Computed values

Compound; Space group; Case; Method; Seebeck coefficient S at T = 900 K and doping concentration 1e+18 cm⁻³ [uV/K]; Seebeck coefficient S at T = 900 K and doping concentration 1e+19 cm⁻³ [uV/K]; Seebeck coefficient S at T = 900 K and doping concentration 1e+20 cm⁻³ [uV/K]; Seebeck coefficient S at T = 900 K and doping concentration 1e+21 cm⁻³ [uV/K]
tetragonal Ga2MgSiN4; I-42m; p-type transport; r²SCAN + SOC; 839; 641; 444; 255
monoclinic GaAgP2S6; C2; p-type transport; HSE06 + SOC; 744; 546; 349; 163
CuAlTe2; I-42d; holes; HSE06 + SOC; 623; 426; 238; 98
cubic barium samarium niobate; Fm-3m; p-type transport; r²SCAN + SOC; 882; 684; 486; 289